Calculated properties

When In2Ga2NSb3 (P3m1) is calculated with r2SCAN, the density ρ is 5.654 g/cc, the average distance from each atom to its closest neighbor is 2.518 Å, the unit cell dimension a is 4.235 Å, the cell parameter along the c axis is 14.15 Å and the mean distance d<sub>avg</sub> of the 4 nearest atoms from the N site is 2.391 Å. When trigonal Ni1 Pd2 Si2 (P3m1, #156) is calculated with r2SCAN, the density ρ is 7.110 g/cc, the average distance from each atom to its closest neighbor is 2.400 Å, the unit cell dimension a is 3.692 Å, the cell parameter along the c axis is 12.96 Å and the mean distance d<sub>avg</sub> of the 8 nearest atoms from the Pd site is 2.535 Å. When monoclinic Cd1 F4 H2 (C2/m, #12) is calculated with rev-vdW-DF2, the density ρ is 4.153 g/cc, the average distance from each atom to its closest neighbor is 1.320 Å, the unit cell dimension a is 10.28 Å, the lattice parameter b is 3.956 Å, the cell parameter along the c axis is 3.954 Å and the interaxial angle β in the conventional cell is 108.7 deg. When trigonal Hf1 Nb1 Pt1 S6 (P3m1, #156) is calculated with r2SCAN+D3(BJ), the density ρ is 6.035 g/cc, the average distance from each atom to its closest neighbor is 2.464 Å, the unit cell dimension a is 3.513 Å, the cell parameter along the c axis is 16.96 Å and the mean distance d<sub>avg</sub> of the 6 nearest atoms from the Nb site is 2.501 Å. We ran HSE06 on tetragonal F1 Nb1 O3 Tl2 (I4mm, #107) and found that its density ρ is 7.712 g/cc, its average distance from each atom to its closest neighbor is 2.206 Å, its unit cell dimension a is 3.941 Å, its cell parameter along the c axis is 15.77 Å and its mean distance d<sub>avg</sub> of the 9 nearest atoms from the Tl site is 3.021 Å. We ran r2SCAN on monoclinic Al1 Ga1 In6 N6 Sb2 (Cm, #8) and found that its density ρ is 6.446 g/cc, its average distance from each atom to its closest neighbor is 2.143 Å, its unit cell dimension a is 12.14 Å, its lattice parameter b is 6.911 Å, its cell parameter along the c axis is 8.864 Å and its interaxial angle β in the conventional cell is 129.5 deg. When orthorhombic Cd3 Se2 Sn2 Te3 (Imm2, #44) is calculated with PBEsol, the density ρ is 6.970 g/cc, the average distance from each atom to its closest neighbor is 2.916 Å, the unit cell dimension a is 4.229 Å, the lattice parameter b is 5.968 Å, the cell parameter along the c axis is 21.06 Å and the mean distance d<sub>avg</sub> of the 6 nearest atoms from the Cd site is 2.964 Å. When trigonal Hf1 O6 Sr1 Te1 (P312, #149) is calculated with r2SCAN, the density ρ is 6.144 g/cc, the average distance from each atom to its closest neighbor is 2.017 Å, the unit cell dimension a is 5.371 Å and the cell parameter along the c axis is 5.298 Å.